Simulation summary

HfSiO4 (Cmmm, no. 65); GGA-PBEsol; calculated E_gap: 1.73 eV; vs experiment: HfSiO4 (amorphous): band gap = 6.0 eV
MoHfSe3Te (P3m1, no. 156); SCAN (remark: doubtful: it includes the strain energy of another functional's geometry); heat of formation: -0.74 eV/atom
intermetallic TiCuPtAl (P4mm, no. 99); GGA-PBEsol; heat of formation: -0.59 eV/atom
ordered In0.25Al0.5Ga0.25As0.75Sb0.25 (P1, no. 1); DFT-LDA; calculated direct band gap: 0.239 eV